PtCd8 (I4/mmm) | DFT (PBEsol) (remark: doubtful: the cell is unstable against strain in DFT) | c<sub>11</sub> 79.67 GPa | c<sub>12</sub> 87.70 GPa | c<sub>13</sub> 64.84 GPa | c<sub>33</sub> 106.3 GPa | c<sub>44</sub> -4.61 GPa